SrMg4AgZn2 in R-3m was studied in PET-MAD-S 1.6 (machine-learned potential), where its formation energy from the elements equals -0.09 eV/atom. Within HSE06, Ag4Hg2SiGeS8 in Pm is found to have a formation energy from the elements of -0.37 eV/atom. YPdAs in P63mc was studied in r²SCAN, where its formation energy from the elements equals -1.31 eV/atom. Within PET-OMat-S (machine-learned potential), Hf2Co6B in Fm-3m is found to have a formation energy from the elements of -0.44 eV/atom. Within SG4, Sr4Pd3Au5Sn2Ge6 in Fmm2 (remark: doubtful: it includes the strain energy of another functional's geometry) is found to have a formation energy from the elements of -0.61 eV/atom. InAl3P2SbAs in Cm was studied in PBEsol, where its formation energy from the elements equals -0.32 eV/atom. Within MACE-MPA-0 (machine-learned potential), InGaAl8N4P6 in Cm is found to have a formation energy from the elements of -0.56 eV/atom. NbMoSe4 in Pmma was studied in HSE06+D3(BJ), where its formation energy from the elements equals -0.85 eV/atom. Within PET-MAD-S 1.6 (machine-learned potential), Ag3Pd5 in Imm2 is found to have a formation energy from the elements of -0.02 eV/atom. Within r²SCAN, La2RhSn4 in Amm2 is found to have a formation energy from the elements of -0.79 eV/atom. Within vdW-DF-C09, Cd2Si2PAs3 in C2 is found to have a formation energy from the elements of -0.10 eV/atom. CaMgSn2O6 in R3 was studied in SevenNet-0 (machine-learned potential), where its formation energy from the elements equals -2.20 eV/atom. Within HSE06, ZrCuGe in I4/mmm is found to have a formation energy from the elements of -0.68 eV/atom. Mg3HfZr2Ni3 in Amm2 was studied in HSE06, where its formation energy from the elements equals -0.17 eV/atom. Ta4TiV3Fe4 in P2/m was studied in PET-OMat-S (machine-learned potential), where its formation energy from the elements equals -0.22 eV/atom. Ti2Mo3 in R-3m was studied in HSE06 (remark: doubtful: it includes the strain energy of another functional's geometry), where its formation energy from the elements equals -0.11 eV/atom. Within MACE-MPA-0 (machine-learned potential), Hf3NbCN2 in I4mm is found to have a formation energy from the elements of -1.22 eV/atom. Within rVV10, HfZr2S2Te4 in Cm is found to have a formation energy from the elements of -1.10 eV/atom. Within r²SCAN+D3(BJ), Ca2Ti2S5O in Fmm2 (remark: doubtful: it includes the strain energy of another functional's geometry) is found to have a formation energy from the elements of -2.06 eV/atom. Within r²SCAN, LaPdAs in P63/mmc is found to have a formation energy from the elements of -1.42 eV/atom. CsMgH3 in R-3m was studied in r²SCAN, where its formation energy from the elements equals -0.34 eV/atom. Within MACE-MPA-0 (machine-learned potential), Ba4Bi7Sb in P2/m is found to have a formation energy from the elements of -0.59 eV/atom. Rb4Zn2PbSn in Amm2 was studied in LDA (remark: doubtful: it includes the strain energy of another functional's geometry), where its formation energy from the elements equals -0.13 eV/atom. Within HSE06, Mg2Al3GaS4Se4 in P1 is found to have a formation energy from the elements of -1.17 eV/atom. Within SevenNet-0 (machine-learned potential), Mn3Cu4Ge2 in P-62m is found to have a formation energy from the elements of 0.05 eV/atom. Within LDA, Ba2SrMg3O6 in C2 is found to have a formation energy from the elements of -2.91 eV/atom. MgHgO2 in C2/c was studied in rSCAN (remark: doubtful: it includes the strain energy of another functional's geometry), where its formation energy from the elements equals -1.66 eV/atom. Within r²SCAN+rVV10, Cs2ScAgF6 in Fm-3m is found to have a formation energy from the elements of -3.26 eV/atom. BaSr3Cu2O6 in C2 was studied in PBEsol (remark: doubtful: it relaxed to a cell whose proportions differ from the given one's by over 8%), where its formation energy from the elements equals -2.14 eV/atom. La5RuTe4 in I4/m was studied in HSE06 (remark: doubtful: it includes the strain energy of another functional's geometry), where its formation energy from the elements equals -1.52 eV/atom. Hf8Al in I4/mmm was studied in MS-PBEl (remark: doubtful: it includes the strain energy of another functional's geometry), where its formation energy from the elements equals -0.07 eV/atom. Ag2Al2S3Te in C2 was studied in r²SCAN, where its formation energy from the elements equals -0.78 eV/atom.